First-principles data

With transition-state theory on optB88-vdW//r²SCAN+rVV10, we obtain for the reaction O-H* + Hf(MeCp)2Me(OMe) → O-Hf(MeCp)2Me* + MeOH (Hf(MeCp)2Me(OMe) = methoxo(methyl)bis(methylcyclopentadienyl)hafnium) at a full inhibitor layer of (dimethylamino)trimethylsilane (bound by SiMe3(NMe2) + H* → SiC3H9* + C2H7N; 2.8 per nm²) on amorphous SiO2 with 4.1×10¹⁴ OH/cm² (1.45 nm² surface unit cell, gas-phase pressure of 10 Pa) (remark: not checked against measurements; a higher saddle may lie on the way; a spectator ligand has slipped on or left its metal; one patch of a glass that a learned potential made; the slab has a lower form; with estimated vibrations) a log10 of the net rate per site in s⁻¹, ignoring competing reactions (150 °C) of -31.8, a log10 of the net rate per site in s⁻¹, ignoring competing reactions (250 °C) of -26.6 and a log10 of the net rate per site in s⁻¹, ignoring competing reactions (350 °C) of -23.1.
With transition-state theory on rev-vdW-DF2//r²SCAN+rVV10, we obtain for the reaction Hf(OtBu)4 → C16H35HfO4* + H* (by C-H scission; Hf(OtBu)4 = tetrakis(tert-butoxo)hafnium) at a full inhibitor layer of butylphosphonic acid (bound by BuPO3H2 → PC4H10O3* + ½ H2; 5.4 per nm²) on W (110), bare (1.48 nm² surface unit cell, gas-phase pressure of 10 Pa) (remark: not checked against measurements; a surface atom is drawn up, over an unknown barrier; from a constrained structure, not a true saddle; the final products' energy is unknown; with estimated vibrations) a log10 of the net rate per site in s⁻¹, ignoring competing reactions (150 °C) of -95.5, a log10 of the net rate per site in s⁻¹, ignoring competing reactions (250 °C) of -78.7 and a log10 of the net rate per site in s⁻¹, ignoring competing reactions (350 °C) of -67.2.
Calculations on the reaction Mo(CO)6 → Mo(CO)5* + CO at a full inhibitor layer of hexafluoroacetylacetone (enol) (bound by Hhfac + NH2* → C5HO2F6* + NH3; 1.7 per nm²), less one molecule per cell, on a-Si3N4 with 4.3 NH2/nm² and 4.3 NH/nm² (1.16 nm² surface unit cell, gas-phase pressure of 10 Pa) with transition-state theory on rev-vdW-DF2//r²SCAN+rVV10 (remark: not checked against measurements; its edge-sharing tetrahedra may be unusually reactive; one patch of a glass that a learned potential made; the slab has a lower form; with estimated vibrations) yield a log10 of the net rate per site in s⁻¹, ignoring competing reactions (150 °C) of -14.0, a log10 of the net rate per site in s⁻¹, ignoring competing reactions (250 °C) of -11.4 and a log10 of the net rate per site in s⁻¹, ignoring competing reactions (350 °C) of -9.6.
With transition-state theory on r²SCAN+rVV10, we obtain for the reaction HfCl4 → HfCl3* + Cl* at a full inhibitor layer of pyridine (bound by pyridine → C5H4N* + ½ H2; 4.6 per nm²), less one molecule per cell, on Mo (110), bare (1.54 nm² surface unit cell, gas-phase pressure of 10 Pa) (remark: not checked against measurements; an unconfirmed saddle; the inhibitors move aside, over an unknown barrier; the product can fall back, so it assumes a further step that takes 1 s; with estimated vibrations) a log10 of the net rate per site in s⁻¹, ignoring competing reactions (150 °C) of -5.3, a log10 of the net rate per site in s⁻¹, ignoring competing reactions (250 °C) of -4.4 and a log10 of the net rate per site in s⁻¹, ignoring competing reactions (350 °C) of -5.4.
With transition-state theory on optB88-vdW//r²SCAN+rVV10, we obtain for the reaction Mo(CO)6 → Mo(CO)5* + CO at a full inhibitor layer of (dimethylamino)dimethyl(octyl)silane (bound by SiMe2(nOct)(NMe2) + H* → SiC10H23* + C2H7N; 2.7 per nm²) on amorphous Al2O3 with 7.2×10¹⁴ OH/cm² (1.11 nm² surface unit cell, gas-phase pressure of 10 Pa) (remark: not checked against measurements; from a constrained structure, not a true saddle; one patch of a glass that a learned potential made; the final products' energy is unknown; the slab has a lower form; with estimated vibrations) a log10 of the net rate per site in s⁻¹, ignoring competing reactions (150 °C) of -68.3, a log10 of the net rate per site in s⁻¹, ignoring competing reactions (250 °C) of -55.3 and a log10 of the net rate per site in s⁻¹, ignoring competing reactions (350 °C) of -46.4.
Calculations on the reaction CoCp(CO)2 → C7H4CoO2* + H* (by C-H scission; CoCp(CO)2 = dicarbonyl(cyclopentadienyl)cobalt) on Cu2O(100) surface bearing 5.6 bridging OH groups per nm², representing the native oxide of copper (1.43 nm² surface unit cell, gas-phase pressure of 10 Pa) with transition-state theory on HSE06-D3(BJ)//r²SCAN+rVV10 (remark: r2SCAN+rVV10 missed its lab check on sticking probabilities; a by-product's leaving isn't counted; the product can fall back, so it assumes a further step that takes 1 s; with estimated vibrations) yield a log10 of the net rate per site in s⁻¹, ignoring competing reactions (150 °C) of -6.6, a log10 of the net rate per site in s⁻¹, ignoring competing reactions (250 °C) of -5.5, a log10 of the net rate per site in s⁻¹, ignoring competing reactions (350 °C) of -5.8 and a log10 of the net rate per site in s⁻¹, ignoring competing reactions (450 °C) of -6.9.
With transition-state theory on rev-vdW-DF2//r²SCAN+rVV10, we obtain for the reaction [C5H7O2]* + HfCp2Cl2 → Cl* + [C5H7O2]Hf(C5H5)2Cl* (HfCp2Cl2 = dichlorobis(cyclopentadienyl)hafnium) at a full inhibitor layer of acetylacetone (enol) (bound by Hacac + OH* → C5H7O2* + H2O; 3.3 per nm²) on amorphous HfO2 with 6.7×10¹⁴ OH/cm² (1.19 nm² surface unit cell, gas-phase pressure of 10 Pa) (remark: not checked against measurements; from a constrained structure, not a true saddle; one patch of a glass that a learned potential made; the product can fall back, so it assumes a further step that takes 1 s; with estimated vibrations) a log10 of the net rate per site in s⁻¹, ignoring competing reactions (150 °C) of -20.2, a log10 of the net rate per site in s⁻¹, ignoring competing reactions (250 °C) of -16.4 and a log10 of the net rate per site in s⁻¹, ignoring competing reactions (350 °C) of -14.6.
Calculations on the reaction Ru(EtCp)2 → Ru(EtCp)* + EtCp* (Ru(EtCp)2 = bis(ethylcyclopentadienyl)ruthenium) at a full inhibitor layer of 3-hexyne (bound by hexyne → C6H9* + ½ H2; 3.4 per nm²) on Co (0001), bare (1.47 nm² surface unit cell, gas-phase pressure of 10 Pa) with transition-state theory on r²SCAN+rVV10 (remark: not checked against measurements; a surface atom is drawn up, over an unknown barrier; from a constrained structure, not a true saddle; the final products' energy is unknown; with estimated vibrations) yield a log10 of the net rate per site in s⁻¹, ignoring competing reactions (150 °C) of -66.9, a log10 of the net rate per site in s⁻¹, ignoring competing reactions (250 °C) of -54.4 and a log10 of the net rate per site in s⁻¹, ignoring competing reactions (350 °C) of -45.8.
Calculations on the reaction Ru(chd)(CO)3 → Ru(chd)(CO)2* + CO (Ru(chd)(CO)3 = tricarbonyl(1,3-cyclohexadiene)ruthenium) on amorphous TiO2 with 4.1×10¹⁴ OH/cm² (1.46 nm² surface unit cell, gas-phase pressure of 10 Pa) with transition-state theory on HSE06-D3(BJ)//r²SCAN+rVV10 (remark: r2SCAN+rVV10 missed its lab check on sticking probabilities; a lower path may exist; one patch of a glass that a learned potential made) yield a log10 of the net rate per site in s⁻¹, ignoring competing reactions (150 °C) of -10.5, a log10 of the net rate per site in s⁻¹, ignoring competing reactions (250 °C) of -8.7, a log10 of the net rate per site in s⁻¹, ignoring competing reactions (350 °C) of -7.4 and a log10 of the net rate per site in s⁻¹, ignoring competing reactions (450 °C) of -6.5.
With transition-state theory on optB88-vdW//r²SCAN+rVV10, we obtain for the reaction C4H12NSi* + H2O → C4H13NOSi + H* at a full inhibitor layer of bis(dimethylamino)dimethylsilane (bound by SiMe2(NMe2)2 + H* → SiC4H12N* + C2H7N; 2.3 per nm²) on hydroxylated monoclinic ZrO2(-111), with 4.5 bridging OH per nm² (1.33 nm² cell, gas at 10 Pa) (remark: r2SCAN+rVV10 missed its lab check on layers' densities and losses; a higher saddle may lie on the way; with estimated vibrations) a log10 of the net rate per site in s⁻¹, ignoring competing reactions (150 °C) of -6.3, a log10 of the net rate per site in s⁻¹, ignoring competing reactions (250 °C) of -4.5, a log10 of the net rate per site in s⁻¹, ignoring competing reactions (350 °C) of -3.7 and a log10 of the net rate per site in s⁻¹, ignoring competing reactions (450 °C) of -3.1.
Calculations on the reaction Hf(NMe2)4 → Hf(NMe2)3* + NMe2* (Hf(NMe2)4 = tetrakis(dimethylamido)hafnium) at a full inhibitor layer of butylphosphonic acid (bound by BuPO3H2 → PC4H10O3* + ½ H2; 5.7 per nm²) on Ru (0001), bare (1.57 nm² surface unit cell, gas-phase pressure of 10 Pa) with transition-state theory on rev-vdW-DF2//r²SCAN+rVV10 (remark: not checked against measurements; a structure isn't fully relaxed; a surface atom is drawn up, over an unknown barrier; from a constrained structure, not a true saddle; the final products' energy is unknown; the reference layer relaxed to a lower form; with estimated vibrations) yield a log10 of the net rate per site in s⁻¹, ignoring competing reactions (150 °C) of -73.9, a log10 of the net rate per site in s⁻¹, ignoring competing reactions (250 °C) of -61.1 and a log10 of the net rate per site in s⁻¹, ignoring competing reactions (350 °C) of -52.3.
Calculations on the reaction O-H* + Ru(EtCp)2 → O-Ru(EtCp)* + EtCpH (Ru(EtCp)2 = bis(ethylcyclopentadienyl)ruthenium) at a full inhibitor layer of acetylacetone (enol) (bound by Hacac + OH* → C5H7O2* + H2O; 3.1 per nm²), less one molecule per cell, on amorphous Ta2O5 with 4.7×10¹⁴ OH/cm² (1.27 nm² surface unit cell, gas-phase pressure of 10 Pa) with transition-state theory on optB88-vdW//r²SCAN+rVV10 (remark: not checked against measurements; a lower path may exist; one patch of a glass that a learned potential made; the slab has a lower form; with estimated vibrations) yield a log10 of the net rate per site in s⁻¹, ignoring competing reactions (150 °C) of -15.3, a log10 of the net rate per site in s⁻¹, ignoring competing reactions (250 °C) of -12.0 and a log10 of the net rate per site in s⁻¹, ignoring competing reactions (350 °C) of -10.5.